DFT results

* tetragonal Ti2HfPb3O9 (space group P4/mmm): DFT (PBE) formation energy per atom -2.38 eV per atom